DFT (PBEsol) predicts that barium replacing gadolinium in zircon-type GdVO4 (1 out of 6) (remark: doubtful) has a cell spin magnetic moment of 34.52 Bohr magnetons and a largest on-site spin moment of 6.881 Bohr magnetons.
r2SCAN meta-GGA gives the (100) surface of RbLiCl2 (space group Cmcm) (4.1 Å film) an ionisation energy of 6.8 eV.
HSE06 hybrid DFT gives Y3PtZn2(10-10) surface (space group P-3m1, No. 164) (8.5 Å thick layer) a density of states within about 0.2 eV of the Fermi energy of 0.589 states/eV per atom.
DFT (PBEsol) predicts that AuSn3Sb(001) surface (space group P21/c, No. 14) (17.8 Å thick layer) has a surface formation energy of 0.4 J/m².
PBEsol+D3(BJ) gives CaHOF(100) surface (space group Pmn21, No. 31) (10.6 Å thick layer) (remark: doubtful: it includes the strain energy of another functional's geometry) a surface formation energy of 1.0 J/m².
DFT-LDA predicts that MgCdZn2S4 (space group I-42m, No. 121) has a calculated largest eigenvalue gap in the neighborhood of the Fermi level of 1.824 eV and a calculated energy gap between occupied and unoccupied states of 1.824 eV.
HSE06 hybrid DFT predicts that HfPtSi (space group P21/m, No. 11) has a calculated E_g of 0.0 eV.
DFT-LDA predicts that Cd5S3Se2(100) surface (space group Immm, No. 71) (5.8 Å thick layer) has a density of states within about 0.2 eV of the Fermi energy of 0.420 states/eV per atom.
DFT (PBEsol) gives tungsten replacing gallium in cubic GaP (1 out of 16) a cell spin magnetic moment of 1 Bohr magnetons and a largest on-site spin moment of 0.450 Bohr magnetons.
DFT (PBEsol) gives LaYMg6 (space group P4/mmm, No. 123) a bulk elastic modulus of 40 GPa.
BEEF-vdW predicts that In substituting for Si (site 7 of 10) in SnGe3Si10 (space group R3m) (1 in 30) (remark: doubtful: it includes the strain energy of another functional's geometry) has a substitutional energy of 1.0 eV.
HSE03 predicts that SnSi2N4 (space group Pm, No. 6) has a calculated E_g of 3.3 eV.
r²SCAN+rVV10 predicts that Co2Pt2Ni3(11-20) surface (space group R-3m, No. 166) (3.9 Å thick layer) (remark: doubtful) has a total magnetic moment per atom of 1.1 μB per atom.
r2SCAN meta-GGA gives aluminum replacing silicon (site 2 of 4) in Sn4Si4C5Ge3 (space group P1, No. 1) (1 out of 8) a lattice constant a of 3.557 angstrom, a cell parameter along the b axis of 6.462 angstrom, a c of 12.20 angstrom, an average distance from the dopant site to its 2 nearest neighbors of 2.001 angstrom and a relative change in volume per atom of 0.188 %.
optPBE-vdW predicts that Fe4Co3 (space group I4/mmm, No. 139) has a total magnetic moment per atom of 2.3 μB per atom.
DFT (PBEsol) predicts that Ga2AlP2Sb (space group Imm2, No. 44) has a bulk elastic modulus of 72 GPa.
SCAN+rVV10 gives a neutral Ta vacancy in Hf2TiTaN (space group P4/mmm) (40-atom cell, from the pure elements) (remark: doubtful: it includes the strain energy of another functional's geometry) a defect formation enthalpy ΔH_f of 2.1 eV.
r2SCAN meta-GGA gives BeZnTe2 (space group I-42d, No. 122) an average electron effective mass of 0.35 m0.
r2SCAN meta-GGA predicts that ScPdIn2 (space group Cmcm, No. 63) has a density of states within about 0.2 eV of the Fermi energy of 0.399 states/eV per atom.
r2SCAN meta-GGA predicts that Ba2Cu3BiO6(101) surface (space group P4/mmm, No. 123) (7.3 Å thick layer) has an avg. NN distance r_NN of 2.020 angstrom, a distance between the top and bottom atomic planes of the slab of 5.904 angstrom and a smallest interatomic separation of 1.766 angstrom.
DFT (PBEsol) predicts that a neutral missing barium atom (site 3 of 3) in KBa3Nb4O12 (space group P4/mmm, No. 123) (pure-element reservoirs, 40-atom supercell) (remark: doubtful) has a defect formation enthalpy ΔH_f of 3.6 eV.
r2SCAN meta-GGA gives neutral antisite zirconium on the calcium sublattice in Ca2ZrPd9 (space group P4/mmm, No. 123) (24 atoms/cell) an average outward relaxation of the first-neighbor shell around the defect of -0.054 angstrom and a maximum host-atom displacement of 0.089 angstrom.
HSE06 hybrid DFT predicts that silicon replacing phosphorus in Cu3PSe4 (space group Pmn21, No. 31) (1 out of 4) (remark: doubtful: it includes the strain energy of another functional's geometry) has a substitutional energy of -0.8 eV.
HSE06 hybrid DFT gives SrSn2Te3(11-20) surface (space group P-3m1, No. 164) (6.8 Å thick layer) an ionisation energy of 4.3 eV.
HSE06 hybrid DFT gives a neutral V vacancy in VAl4O7 (space group Cmcm) (48-atom cell) a calculated energy gap between occupied and unoccupied states of 0.115 eV, a cell spin magnetic moment of 7 Bohr magnetons and a largest on-site spin moment of 2.066 Bohr magnetons.
r2SCAN meta-GGA predicts that scandium replacing gallium in MAX-phase V2GaC (1 out of 8) has a lattice constant a of 2.911 angstrom, a c of 13.04 angstrom, an average distance from the dopant site to its 12 nearest neighbors of 2.862 angstrom and a relative change in volume per atom of 1.655 %.
r2SCAN meta-GGA predicts that Cd3ZnS2Te2 (space group P3m1) has an average electron effective mass of 0.13 m0.
SevenNet-0 (machine-learned potential) predicts that MgNi4P2 (space group R-3m, No. 166) has a formation energy per atom of -0.5 eV per atom.
HISS gives the (001) surface of FeCoNi3 (space group Cmcm) (6.9 Å film) (remark: doubtful: the cells may be in different spin or electronic states, so their differences needn't come from the stated change) a density of states within about 0.2 eV of the Fermi energy of 0.146 states/eV per atom, a spin polarization near E_F of 49.74 % and a largest on-site spin moment of 3.375 Bohr magnetons.
OFR2 gives Ag4GeSb3Te8 (space group R-3m, No. 166) (remark: doubtful: it includes the strain energy of another functional's geometry) a formation energy per atom of -0.1 eV per atom.
HSE06 hybrid DFT predicts that a neutral missing iodine atom (4-fold site) in KYIn2I6 (space group R3, No. 146) (pure-element reservoirs, 30-atom supercell) has a defect formation enthalpy ΔH_f of 3.1 eV.
r2SCAN meta-GGA gives a neutral V vacancy (next to 5 C and 1 N) in Ti4V2C3N3 (space group P4mm) (48-atom cell) an average outward relaxation of the first-neighbor shell around the defect of 0.063 angstrom and a maximum host-atom displacement of 0.093 angstrom.